First-principles data

- rocksalt europium sulfide: GGA-PBE calculated energy gap 0.00 eV; vs expt.: optical gap = 1.64 eV (NaCl structure, 300 K, absorption edge, optical absorption)
- orthorhombic Mn5Pt2Re in Amm2, no. 38, ε = -2.4% along [001], all other strain components zero: GGA-PBEsol calculated energy gap 0.00 eV